[PBEsol ΔSCF on r²SCAN+rVV10 geometries] clean Ru(0001) surface, surface Ru atom (bonded to 9 Ru, and to 2 C of the adsorbate; 0.1 Å above the adsorbate-free surface's top heavy atom) beside intact adsorbed C2H4, at a coverage of 0.99/nm²: core-level Ru 3d5/2 binding energy (from the Fermi level, calibrated to one measured line) = 279.88 eV, core-level Ru 3d5/2 binding-energy shift (relative to the substrate's own line) = -0.11 eV
[RPBE ΔSCF on r²SCAN+rVV10 geometries] pristine RuAl(110), surface Ru atom (bonded to 6 Al and 4 Ru, and to O of the adsorbate; level with the adsorbate-free surface's top heavy atom) beside reacted Si(OEt)4 (split into C6H15O3Si (on Al and Ru) and C2H5O (on Al and Ru)), at a coverage of 1.00/nm² (remark: its lab check passed, but had no case like this; its calibration, in a metal, may not carry over; other products may be lower): core-level Ru 3d5/2 binding energy (from the Fermi level, calibrated to one measured line) = 278.78 eV